Computed values

Cl-covered Ge(111), reaction BH3(g) + Cl* → BH2* + HCl(g) (exchange with a surface group; the two bonds swap partners) at a surface Ge atom, 1.25 nm² cell / transition-state theory on RPBE//r2SCAN+rVV10 (remark: not checked against measurements) / decadic logarithm of the rate per available site in 1/s, from the gas phase over the barrier, at 1 Torr and 300 °C: -18.3 / decadic logarithm of the rate per available site in 1/s, from the gas phase over the barrier, at 1 Torr and 400 °C: -15.3 / decadic logarithm of the rate per available site in 1/s, from the gas phase over the barrier, at 1 Torr and 500 °C: -13.0
α-cristobalite SiO₂(101) surface with 4.9 single silanol groups/nm², reaction O-SiH2(NMe2)* + H2O → O-SiH2(OH)* + HNMe2 (co-reactant's ligand exchange; following O-H* + SiH2(NMe2)2 → O-SiH2(NMe2)* + HNMe2; the grafted Si is bonded to one O of the surface), 1.63 nm² supercell / transition-state theory on r2SCAN+rVV10 (remark: this method missed its lab check on barriers) / decadic logarithm of the rate of passage over the barrier (s⁻¹ per empty site) starting from gas at 1 Torr and 100 °C: 2.1 / decadic logarithm of the rate of passage over the barrier (s⁻¹ per empty site) starting from gas at 1 Torr and 200 °C: 1.8 / decadic logarithm of the rate of passage over the barrier (s⁻¹ per empty site) starting from gas at 1 Torr and 300 °C: 1.6 / decadic logarithm of the rate of passage over the barrier (s⁻¹ per empty site) starting from gas at 1 Torr and 400 °C: 1.5 / log10 of the rate constant (s⁻¹) for reaction from the adsorbed state at 100 °C: 4.2 / log10 of the rate constant (s⁻¹) for reaction from the adsorbed state at 200 °C: 5.7
F-terminated Si(100)-(2×1) (one F per dimer atom), etch step (*Si)2(*SiF)SiF + CF3(g) → (*Si)(*SiF)SiF(CF3) + *Si• (CF3• breaking the Si-Si back bond), 1.18 nm² surface cell / transition-state theory on r2SCAN+rVV10 (remark: this method missed its lab check on barriers; a lower path may exist; for an etchant aimed at that atom, though a free one may go elsewhere; semilocal DFT tends to lower or remove radicals' barriers) / log base 10 of the number of barrier crossings per second per open site from the gas at 25 °C and 1 Torr: -2.7 / log base 10 of the number of barrier crossings per second per open site from the gas at 250 °C and 1 Torr: -0.9 / log base 10 of the number of barrier crossings per second per open site from the gas at 600 °C and 1 Torr: 0.2 / log10 of the rate constant in s⁻¹ for reaction from the adsorbed state at 25 °C: 3.6 / log10 of the rate constant in s⁻¹ for reaction from the adsorbed state at 250 °C: 7.1 / log10 of the rate constant in s⁻¹ for reaction from the adsorbed state at 600 °C: 8.9
β-Si3N4(0001) with 6.0 NH2 and 6.0 NH per nm², reaction N-SiH2(NEt2)* + NH2 → N-SiH(NH2)(NEt2)* + H (ligand's substitution by a radical; following N-H* + SiH2(NEt2)2 → N-SiH2(NEt2)* + HNEt2; the grafted Si is bonded to one NH of the surface), 1.50 nm² cell / transition-state theory on rev-vdW-DF2//r2SCAN+rVV10 (remark: not checked against measurements; a barrierless path may exist; a higher saddle may lie on the way; a lower path may exist) / decadic logarithm of the rate per available site in 1/s, from the gas phase over the barrier, at 1 Torr and 100 °C: 2.6 / decadic logarithm of the rate per available site in 1/s, from the gas phase over the barrier, at 1 Torr and 200 °C: 2.6 / decadic logarithm of the rate per available site in 1/s, from the gas phase over the barrier, at 1 Torr and 300 °C: 2.6 / decadic logarithm of the rate per available site in 1/s, from the gas phase over the barrier, at 1 Torr and 400 °C: 2.6